## amorphous In-Ga-Zn-O (In:Ga:Zn = 2:3:1), In atom (with a share of the trapped electrons; neighbours O at 2.11, 2.18 and 2.21 Å; nearest metal Ga at 2.63 Å; 3.56 Å from the defect) at interstitial H (charge -1; as a hydroxyl; nearest metals Zn at 2.3 Å, Zn at 2.4 Å, Ga at 2.5 Å, Ga at 2.6 Å and Zn at 2.7 Å)
LAK on r2SCAN geometries results
remark: such values missed their lab check, which had only other elements; a learned potential made the glass; metals trap two of the electrons, and in HSE06 such forms are almost never as stable as charge +1
quadrupole coupling C_Q of ¹¹⁵In: -344 MHz
field-gradient asymmetry η: 0.44

## substitutional I at a site 2.3 Å below the Ru(101̄1) surface
BEEF-vdW on rescaled rev-vdW-DF2 geometries results
remark: the same calculation in rev-vdW-DF2 missed its lab check on pure metals
substitution energy (I taken from gaseous HI minus ½ H2, Ru returned to solid Ru): 3.82 eV
segregation energy (from the like site 4.4 Å deep, negative if this site is favored): 0.24 eV

## aluminium nitride, substitutional Si impurity at the N site, q = +1, 2 unpaired spins
PBEsol results
remark: from a small supercell, whose images affect the defect strongly; sensitive to a small gap between the defect's levels
stretching force constant between Si and Al (the 2 nearest Al): 8.6 eV/Å²
stretching force constant between Si and Al (the 3rd nearest Al): 9.6 eV/Å²
stretching force constant between Si and Al (the 4th nearest Al): 6.8 eV/Å²

## gaseous Mn(SiH3)(CO)5, name: pentacarbonyl(silyl)manganese
binary-encounter-Bethe (BEB) theory on G0W0 levels//ωB97X-D3(BJ) results
remark: not checked against measurements
total electron-impact ionization cross section at 10 eV: 0.248 Å²
total electron-impact ionization cross section at 12 eV: 0.895 Å²
total electron-impact ionization cross section at 15 eV: 2.40 Å²
total electron-impact ionization cross section at 20 eV: 6.42 Å²
total electron-impact ionization cross section at 30 eV: 13.7 Å²
total electron-impact ionization cross section at 50 eV: 20.2 Å²

## second transition state in the aqueous cleavage of the Ge-Ge bond of GeH2(OH)-GeH3 (a cluster model of germanium) by OH⁻ with N(CH3)4⁺, 3 further explicit waters, etchant at 1 mol/L, its parts already together, associative path; at this point: Ge-Ge breaks
ωB97M-V/SMD//B3LYP-D4 results
Ge-Ge Wiberg bond order (bond to the leaving group): 0.23
intrinsic atomic orbital charge on the central Ge: 1.10 e
intrinsic atomic orbital charge on the leaving Ge: -0.36 e

## ligand-exchange intermediate for NbI₅(g) + TiCl₄(g) → NbClI₄(g) + TiCl₃I(g), singlet state, after bond formation but before bond cleavage
PW6B95-D3(BJ)//ωB97X-D3(BJ) results
remark: not checked against measurements
enthalpy at 298 K relative to the separated reactants: -44.0 kJ/mol

## bare w-ZnO(101̄0), O atom (in ClMoO2; bonded to Mo, and to Zn of the surface) of reacted MoO2Cl2 (split into ClMoO2 (on O and Zn) and Cl (on Zn)), adsorption density 0.75 nm⁻²
r2SCAN ΔSCF on r2SCAN+rVV10 geometries results
remark: not checked against measurements; other products may be lower
core-level O 1s binding-energy shift (relative to O bonded to Mo in gaseous MoO2Cl2): -2.84 eV
initial-state part of the O 1s shift (relative to O bonded to Mo in gaseous MoO2Cl2): -1.35 eV
final-state (screening) part of the O 1s shift (relative to O bonded to Mo in gaseous MoO2Cl2): -1.49 eV

## *Ta(CH₃)NCl₂ + *H → *TaNCl₂ + *CH₄ step over N-terminated ε-phase TaN(101̄1)
harmonic transition-state theory on RPBE//rev-vdW-DF2 results
log10 of the forward rate constant in s⁻¹ (200 °C, per site at unit coverages): -5.7
log10 of the forward rate constant in s⁻¹ (300 °C, per site at unit coverages): -2.4
log10 of the forward rate constant in s⁻¹ (400 °C, per site at unit coverages): -0.2
log10 of the backward rate constant in s⁻¹ (300 °C, per site at unit coverages): -1.1

## bixbyite indium sesquioxide (Ia3̄), complex of a substitutional C impurity at the O site and a H interstitial defect, total magnetic moment 1 μB for q = 0 and 0 μB for q = -1
DD-r2SCAN results
remark: one charge is never the lowest (negative U); the carrier changes its orbital on the way; such barriers missed their lab check, and real ones can be far lower
classical capture barrier from the configuration-coordinate curves (electron capture at charge 0): 0.05 eV
Marcus capture barrier (electron capture at charge 0): 0.02 eV

## Si₃N₄/Al₀.₂₅Ga₀.₇₅N stack with interfaces on the polar Al₀.₂₅Ga₀.₇₅N faces, N atom (bonded to 2 Si at 1.74 to 1.75 Å and 1 Al at 1.90 Å; 0.0 Å from the defect's centre; 1.1 Å into the amorphous Si3N4 from the interface at the metal face (0001) of Al0.25Ga0.75N) at an N dangling bond (backed by two Si and one Al) (charge -1; 1.1 Å into the amorphous Si3N4 from the interface at the metal face (0001) of Al0.25Ga0.75N) in a stack
r2SCAN ΔSCF on HSE06 geometries results
remark: atoms' shifts narrowly missed their lab check; one small model of the interface; includes this model's interface dipole
core-level N 1s binding-energy shift (relative to the mean line inside the Al0.25Ga0.75N without the defect): -1.06 eV

## a parallel bilayer of CaI2 in AbC BcA stacking, sites lettered from the bottom, anions in capitals
LDA results
remark: not checked against measurements
calculated band gap: 3.36 eV

## HF-induced splitting of Si(GeH₃)(OH)₂-GeH₃ (SiGe model cluster) at its Si–Ge bond under aqueous conditions, no extra explicit H2O, [etchant] = 1 M, direct route, no adduct
PBE0-D3(BJ)/SMD//B3LYP-D4 results
remark: this method missed its lab check; ωB97M-V's barriers for Ge and SiGe are far above those from measured etch rates
Gibbs energy barrier at 25 °C (largest rise from the reactants or any minimum reached first): 153.3 kJ/mol
log10 of the Eyring rate per bond in s⁻¹ (25 °C, 1 mol/L of etchant): -14.1

## HCOOH(ads) → CHOH(ads) + O(ads) on the Ir(100) surface
r2SCAN+rVV10//rev-vdW-DF2 results
remark: the same calculation in rev-vdW-DF2 missed its lab check
activation barrier from the adsorbed reactant: 0.55 eV
energy of the transition state relative to the gas-phase reactant: -0.51 eV

## initially bare Au(111), after adsorbing 13.7 Cl per nm², 0.87 nm² cell
r2SCAN+rVV10 results
remark: a rebuilt layer, which a real surface needn't reach; this method missed its lab check on level shifts
work function: 7.60 eV
change in work function from the unmodified surface: 2.33 eV

## aqueous reaction H3PO4 + H8O7Si5 (SMILES O[Si]12O[SiH2]O[SiH](O[SiH2]O1)O[SiH2]O2) → H2O + H9O10PSi5 (SMILES O=P(O)(O)O[Si]12O[SiH2]O[SiH](O[SiH2]O1)O[SiH2]O2), undissociated solutes at 1 mol L⁻¹ in pure water, no explicit solvent molecules
PBE0-D3(BJ)/SMD//B3LYP-D4 results
remark: checked against only a few measurements
Gibbs energy of reaction at 25 °C: 15.1 kJ/mol

## lone Sb adatom at a step of W(110) whose edge runs along a close-packed row
r2SCAN+rVV10 results
remark: the slab's magnetism may be an artefact
energy at the step's foot relative to the terrace: -0.372 eV